First-principles data

Formula & Symmetry & Theory & Result \\
\hline
MgInGaTe4 & R3m & r2SCAN+rVV10 & volumetric mass density 5.27 g/cm3; energy above the convex hull of competing phases 26 meV atom⁻¹; atomization energy per atom 3.07 eV per atom \\
CdNi$_2$Pt$_2$ & I4/mmm, No. 139 & r2SCAN & volumetric mass density 14.58 g/cm3; energy above the convex hull of competing phases 60 meV atom⁻¹; atomization energy per atom 4.51 eV per atom; electronic density of states at the Fermi level N(E$_F$) 0.52 per eV per atom \\